Computed values

When a neutral Ge antisite on the Mn site in Mn2Ga2Ge (P-3m1, #164) (30-atom cell, from the pure elements) is calculated with PET-OMat-S (machine-learned potential), the E_f is 0.84 eV.
When a neutral vacancy on the Zr sublattice (site 2 of 3) in Zr5Ru (P4/mmm, #123) (24-atom cell, Zr-rich) is calculated with DFT-PBEsol, the E_f is 3.23 eV.
We ran PET-OMat-S (machine-learned potential) on a neutral vacancy on the Pt sublattice (next to 4 Co, 2 Ni and 6 Pt) in CoPt2Ni (Pmm2, #25) (32-atom cell, from the pure elements) and found that its E_f is 1.67 eV.
We ran DFT (LDA) on a neutral vacancy on the Al sublattice in Y4Zn3Al (Pmmm, #47) (32-atom cell, from the pure elements) (remark: doubtful: it includes the strain energy of another functional's geometry) and found that its E_f is 1.76 eV.
When a neutral vacancy on the B sublattice (site 3 of 3) in Ga3Al2B3P8 (P222, #16) (32-atom cell, from the pure elements) is calculated with hybrid DFT (HSE06) (remark: doubtful: it includes the strain energy of another functional's geometry), the E_f is 3.86 eV.
When a neutral Cu antisite on the Al site (next to 2 Al, 4 Cu, 3 Nb and 3 Ta) in TaNbCu2Al2 (Amm2, #38) (36-atom cell, from the pure elements) is calculated with rev-vdW-DF2 (remark: doubtful: it includes the strain energy of another functional's geometry), the E_f is 1.05 eV.
When a neutral Hg antisite on the Pd site (11-fold site) in Pd5HgAs (P4/mmm, #123) (28-atom cell, from the pure elements) is calculated with r²SCAN+D3(BJ)-ATM, the E_f is 0.84 eV.
When a neutral Sr vacancy in Sr2Ag3Zn4Sn (P-4m2) (30-atom cell, from the pure elements) is calculated with DFT-PBEsol (remark: doubtful: it relaxed to a cell whose proportions differ from the given one's by over 8%), the E_f is 3.02 eV.
We ran optB88-vdW on a neutral vacancy on the P sublattice in In2GaP2As (P-3m1, #164) (24-atom cell, from the pure elements) (remark: doubtful: it includes the strain energy of another functional's geometry) and found that its E_f is 0.08 eV.
When a neutral vacancy on the Hf sublattice (site 2 of 2) in Hf2TiMo3N6 (P1, #1) (36-atom cell, from the pure elements) is calculated with r²SCAN+SOC (remark: doubtful: it includes the strain energy of another functional's geometry), the E_f is 3.76 eV.
We ran PET-OMAD-S (machine-learned potential) on a neutral vacancy on the Pd sublattice in Pd2Au (I4/mmm, #139) (27-atom cell, Pd-rich) and found that its E_f is 1.39 eV.
We ran r²SCAN+SOC on a neutral vacancy on the Zr sublattice in Zr2TiC3 (I4/mmm, #139) (30-atom cell, from the pure elements) (remark: doubtful: it includes the strain energy of another functional's geometry) and found that its E_f is 9.39 eV.
We ran r²SCAN+SOC on a neutral vacancy on the Au sublattice in LaHfAu2Ga2 (Amm2, #38) (24-atom cell, from the pure elements) and found that its E_f is 2.26 eV.
When a neutral Bi-on-Ca antisite (9-fold site) in Ca5Si2Bi (Fmmm) (32-atom cell, from the pure elements) is calculated with PET-OMat-S (machine-learned potential), the E_f is 0.95 eV.
We ran r²SCAN+D3(BJ) on a neutral vacancy on the Se sublattice (site 2 of 3) in Ga8Se3S5 (P3m1, #156) (48-atom cell, from the pure elements) and found that its E_f is 2.81 eV.
We ran PET-OMat-S (machine-learned potential) on neutral H in an interstitial position in L21 NbCo2Al (32-atom cell, from the pure elements) and found that its E_f is 0.44 eV.